DD-RSH-CAM run on MgBe3SiC3 [P21/m] finished: calculated minimum direct energy gap less the fundamental gap with the dielectric-dependent range-separated hybrid DD-RSH-CAM = 0.34 eV
DD-RSH-CAM with spin-orbit coupling run on In2TeSe2 [P61] finished: calculated minimum direct energy gap less the fundamental gap with the dielectric-dependent range-separated hybrid DD-RSH-CAM = 0.00 eV
DD-RSH-CAM with spin-orbit coupling run on Ba2InS3Br [Amm2] finished: calculated minimum direct energy gap less the fundamental gap with the dielectric-dependent range-separated hybrid DD-RSH-CAM = 0.01 eV
DD-RSH-CAM run on Mg3H(BH4)5 [Cc] finished: calculated minimum direct energy gap less the fundamental gap with the dielectric-dependent range-separated hybrid DD-RSH-CAM = 0.13 eV
DD-RSH-CAM with spin-orbit coupling run on TlInCl2 [P21/m] finished: calculated minimum direct energy gap less the fundamental gap with the dielectric-dependent range-separated hybrid DD-RSH-CAM = 0.11 eV
DD-RSH-CAM with spin-orbit coupling run on NaCaLuF6 [P3] finished: calculated minimum direct energy gap less the fundamental gap with the dielectric-dependent range-separated hybrid DD-RSH-CAM = 0.00 eV
DD-RSH-CAM with spin-orbit coupling run on Cs2ZnSiO4 [I-4] finished: calculated minimum direct energy gap less the fundamental gap with the dielectric-dependent range-separated hybrid DD-RSH-CAM = 0.00 eV
DD-RSH-CAM run on Ca3BN3 [P4/mmm] finished: calculated minimum direct energy gap less the fundamental gap with the dielectric-dependent range-separated hybrid DD-RSH-CAM = 0.01 eV
DD-RSH-CAM with spin-orbit coupling run on Cs3Al2F9 [R3m] finished: calculated minimum direct energy gap less the fundamental gap with the dielectric-dependent range-separated hybrid DD-RSH-CAM = 0.18 eV
DD-RSH-CAM run on BeAl2S4 [Fd-3m] finished: calculated minimum direct energy gap less the fundamental gap with the dielectric-dependent range-separated hybrid DD-RSH-CAM = 0.04 eV
DD-RSH-CAM run on aluminium azide [R32] finished: calculated minimum direct energy gap less the fundamental gap with the dielectric-dependent range-separated hybrid DD-RSH-CAM = 0.33 eV
DD-RSH-CAM run on monazite-type calcium sulphate finished: calculated minimum direct energy gap less the fundamental gap with the dielectric-dependent range-separated hybrid DD-RSH-CAM = 0.00 eV
DD-RSH-CAM with spin-orbit coupling run on cesium calcium chloride [Cmcm] finished: calculated minimum direct energy gap less the fundamental gap with the dielectric-dependent range-separated hybrid DD-RSH-CAM = 0.09 eV
DD-RSH-CAM run on NaCaBe2F7 [Pna21] finished: calculated minimum direct energy gap less the fundamental gap with the dielectric-dependent range-separated hybrid DD-RSH-CAM = 0.00 eV
DD-RSH-CAM with spin-orbit coupling run on In2Al5P7 [P3] finished: calculated minimum direct energy gap less the fundamental gap with the dielectric-dependent range-separated hybrid DD-RSH-CAM = 0.19 eV
DD-RSH-CAM with spin-orbit coupling run on Ra2IBr3 [Pmn21] finished: calculated minimum direct energy gap less the fundamental gap with the dielectric-dependent range-separated hybrid DD-RSH-CAM = 0.00 eV
DD-RSH-CAM with spin-orbit coupling run on LuGeSe3 [R-3] finished: calculated minimum direct energy gap less the fundamental gap with the dielectric-dependent range-separated hybrid DD-RSH-CAM = 0.09 eV
DD-RSH-CAM run on LiBH4 [P42/nmc] finished: calculated minimum direct energy gap less the fundamental gap with the dielectric-dependent range-separated hybrid DD-RSH-CAM = 0.00 eV
DD-RSH-CAM run on orthorhombic Ca2Si [Pnma] finished: calculated minimum direct energy gap less the fundamental gap with the dielectric-dependent range-separated hybrid DD-RSH-CAM = 0.00 eV
DD-RSH-CAM with spin-orbit coupling run on Rb2K4SbP [R-3m] finished: calculated minimum direct energy gap less the fundamental gap with the dielectric-dependent range-separated hybrid DD-RSH-CAM = 0.00 eV
DD-RSH-CAM with spin-orbit coupling run on CaGa2Se4 [Cccm] finished: calculated minimum direct energy gap less the fundamental gap with the dielectric-dependent range-separated hybrid DD-RSH-CAM = 0.20 eV
DD-RSH-CAM with spin-orbit coupling run on BaSrPBr [R3m] finished: calculated minimum direct energy gap less the fundamental gap with the dielectric-dependent range-separated hybrid DD-RSH-CAM = 0.05 eV
DD-RSH-CAM with spin-orbit coupling run on KBaBiCl6 [P-31c] finished: calculated minimum direct energy gap less the fundamental gap with the dielectric-dependent range-separated hybrid DD-RSH-CAM = 0.00 eV
DD-RSH-CAM with spin-orbit coupling run on tetragonal BiOBr [P4/nmm] finished: calculated minimum direct energy gap less the fundamental gap with the dielectric-dependent range-separated hybrid DD-RSH-CAM = 0.21 eV